{"compound": "substitutional Al at the Ta site in an amorphous SiO2 stack between TaN(001) electrodes with 4.0 extra O/nm²", "system": "2.1 Å from the outermost atomic plane of the electrode at interface 1, coordinated by 5 N and 1 O, 8.0×10¹³ cm⁻²", "method": "hybrid DFT (HSE06)", "remark": "one site in one model; the defect moves or rebonds away from this site; includes another atom's leaving its site; another form of the defect shifts it differently; only its sign was checked against measurements", "change in n-type Schottky barrier height, ΔSBH_n (positive with rising EWF) [eV]": -1.31}
{"compound": "amorphous Ga-Zn-O with Ga:Zn = 1:2", "system": "Ga atom (bonded to 4 O; 2.45 Å from the defect) at interstitial H (charge +1; as a hydroxyl; nearest metals Ga at 2.5 Å, Zn at 2.5 Å, Zn at 2.8 Å, Ga at 3.0 Å and Zn at 3.3 Å)", "method": "DFT (r2SCAN)", "remark": "such values missed their lab check; a learned potential made the glass; includes a lasting rearrangement of the glass", "⁷¹Ga C_Q [MHz]": -15.7, "asymmetry η_Q of the quadrupole coupling tensor": 0.57}
{"compound": "bare, unpassivated (110) GaAs", "system": "O atom (in CH3O; bonded to C, and to Ga of the surface) of the adsorbed product of the step MeOH → OMe* + H* (MeOH dissociates at a bond to H), adsorbate coverage of 0.74 per nm²", "method": "HSE06 ΔSCF on r2SCAN+rVV10 geometries", "remark": "not checked against measurements; the product may have lower forms", "O 1s core-electron binding energy shift (ΔCEBE) relative to O bonded to H and C in an isolated methanol molecule [eV]": -4.05}
{"compound": "interstitial oxygen near the interface of SiO2 on Si3N4", "system": "1.4 Å deep in the amorphous Si3N4 measured from interface #2, number of Si bonds 2 for charge +2 e and 2 for charge -2 e", "method": "hybrid DFT (HSE06)", "remark": "one site in one model; a metastable level; the glass itself may hold the carrier; its depth differs with its charge; this method missed its lab check", "-1/-2 trap level above the valence band edge of amorphous Si3N4 [eV]": 0.68, "CTL (-1/-2) depth below the a-Si3N4 CBM [eV]": 3.76, "-1/-2 trap level above the valence band edge of amorphous SiO2 [eV]": 3.01, "CTL (-1/-2) depth below the a-SiO2 CBM [eV]": 4.46}